formula  symmetry  theory  result  experiment
LiPb₂O₂Cl  Cmc2₁, no. 36  r²SCAN+rVV10  calculated band gap 2.33 eV  -
MgBe₂B₂N₄  P4/m, no. 83  PBE  volume 7.1 Å³ per atom  -
CuHgO₂  P2₁/c, no. 14  r²SCAN+rVV10  calculated least direct gap 0.96 eV  -
Ra₂CmNbO₆  Fm3̄m, no. 225  r2SCAN  formation energy -3.21 eV per atom  -
Sc₂ZrAs₂  P4/mbm, no. 127  r2SCAN  formation energy -1.22 eV per atom  -
TiO2  Im-3m  r²SCAN+U  formation energy -3.14 eV per atom  TiO2 (rutile, P42/mnm): formation enthalpy = -944 kJ/mol (298 K)
Ba₃Ti₂Tc₂O₁₁  C2/m, no. 12  r²SCAN+U  density 6.35 g/cm³  -
KCu2O4  C2/m  r²SCAN+rVV10  magnetic moment 0.14 μB per atom  -
Ho₅Tl₃  P6₃/mcm, no. 193  PBE  formation energy -0.30 eV per atom  -
BiBO₂F₂  P2₁, no. 4  HSE06  volume 12.5 Å³ per atom  -
Mg3Ir3Ga2  P-4m2  r2SCAN  magnetic moment 0.00 μB per atom  -
LiCoMn₂O₆  R3, no. 146  r²SCAN+U  formation energy -1.76 eV per atom  -